DFT results

Calculations on Fe₅Ni₇ (Cmmm) with r²SCAN yield a crystal density of 8.610 g/cm^3, an avg. NN distance r_NN of 2.484 Å, a cell parameter a of 5.066 Å, a unit-cell parameter b of 15.18 Å, a cell parameter along the c axis of 3.461 Å and a ⟨d_NN⟩ (Fe site, 12-fold coordination) of 2.510 Å.
With r²SCAN+D3(BJ), we obtain for C₁₂H₁₈Cd₂Cl₄N₆Te₂ (P-1) a crystal density of 2.554 g/cm^3, an avg. NN distance r_NN of 1.361 Å, a cell parameter a of 7.710 Å, a unit-cell parameter b of 8.813 Å, a cell parameter along the c axis of 8.873 Å and an average Te-site bond length (first coordination sphere) of 2.084 Å.
Calculations on Fe₃Pt₂Pd₃ (P-4m2) with r²SCAN yield a crystal density of 12.83 g/cm^3, an avg. NN distance r_NN of 2.694 Å, a cell parameter a of 3.830 Å, a cell parameter along the c axis of 7.735 Å and a ⟨d_NN⟩ (Pd site, 12-fold coordination) of 2.720 Å.
Calculations on SrSc₂TiO₆ (P4/mmm) with HSE yield a crystal density of 4.307 g/cm^3, an avg. NN distance r_NN of 2.115 Å, a cell parameter a of 3.918 Å, a cell parameter along the c axis of 8.071 Å and a ⟨d_NN⟩ (Ti site, 12-fold coordination) of 2.597 Å.
Calculations on PdAlSn (R3m) with r²SCAN yield a crystal density of 7.515 g/cm^3, an avg. NN distance r_NN of 2.645 Å, a cell parameter a of 3.182 Å, a cell parameter along the c axis of 19.06 Å and a ⟨d_NN⟩ (Al site, 3-fold coordination) of 2.534 Å.
Calculations on Tm3PbB (Pm-3m) with GGA-PBEsol yield a crystal density of 9.938 g/cm^3, an avg. NN distance r_NN of 2.679 Å, a cell parameter a of 4.948 Å and a ⟨d_NN⟩ (B site, 6-fold coordination) of 2.474 Å.
Calculations on Na2WF6 (Immm) with GGA-PBEsol yield a crystal density of 5.258 g/cm^3, an avg. NN distance r_NN of 2.121 Å, a cell parameter a of 3.613 Å, a unit-cell parameter b of 5.362 Å, a cell parameter along the c axis of 11.21 Å and a ⟨d_NN⟩ (W site, 8-fold coordination) of 2.075 Å.
With r²SCAN, we obtain for Zr₅Cu₂Zn (I4/mmm) a crystal density of 7.149 g/cm^3, an avg. NN distance r_NN of 2.879 Å, a cell parameter a of 4.304 Å, a cell parameter along the c axis of 16.27 Å and a ⟨d_NN⟩ (Zn site, 12-fold coordination) of 3.068 Å.